| Compound | System | Theory | Remark | Substrate-clamped piezoelectric constant d33,f in the out-of-plane direction [pm/V] |
|---|---|---|---|---|
| w-Al₀.₆₇Sc₀.₃₃N:Y with Y at 16.7% of cation sites | (0001) thin film under -2% biaxial strain, one quasirandom Al₂₄Sc₁₆Y₈N₄₈ supercell, monodomain state | DFT-PBEsol | the same calculation in r2SCAN+rVV10 missed its lab check | 14.06 |
| w-ZnO:Be with Be at 8.33% of cation sites | (0001) thin film under -1% biaxial strain, one quasirandom Zn₄₄Be₄O₄₈ supercell, monodomain state | DFT-PBEsol | the same calculation in r2SCAN+rVV10 missed its lab check | 4.40 |
| w-AlN:Sc with Sc at 16.7% of cation sites | (0001) thin film under -2% biaxial strain, one quasirandom Al₄₀Sc₈N₄₈ supercell, monodomain state | DFT-r2SCAN | not checked against measurements | 4.11 |
| polar orthorhombic (Pca21) ZrO2 with Gd on 6.25% of the cation sites and compensating vacancies on 1.56% of the O sites | (001) film at -1% biaxial strain, one quasi-random Zr30Gd2O63 cell, single domain, axis 1 the long one and 3 along the polarization as counted from fluorite | DFT-r2SCAN | not checked against measurements; functionals disagree widely | -1.64 |
| Pca2₁ Hf₀.₅Zr₀.₅O₂ with 6.25% Sr on cation sites, compensated by vacancies on 3.12% of O sites | (111) film with ε_xx = ε_yy = +2% in the film plane, one quasirandom Hf₁₅Zr₁₅Sr₂O₆₂ supercell, monodomain, index 1 for the long axis, index 3 for the polarization direction relative to fluorite | r2SCAN+rVV10 | not checked against measurements | 1.23 |
| polar orthorhombic (Pca21) Hf0.5Zr0.5O2 with Ga on 6.25% of the cation sites and compensating vacancies on 1.56% of the O sites | (001) film at +2% biaxial strain, one quasi-random Hf15Zr15Ga2O63 cell, single domain, axis 1 the long one and 3 along the polarization as counted from fluorite | DFT (LDA) | not checked against measurements | -5.22 |
| wurtzite AlN with Zn on 16.7% of the cation sites and Ti on 16.7% of the cation sites | (0001) film at 0% biaxial strain, one quasi-random Al32Zn8Ti8N48 cell, single domain | r2SCAN+rVV10 | this method missed its lab check | 5.42 |
| wurtzite AlN with B on 16.7% of the cation sites | (0001) film at 0% biaxial strain, one quasi-random Al40B8N48 cell, single domain | DFT (LDA) | the same calculation in r2SCAN+rVV10 missed its lab check | 3.64 |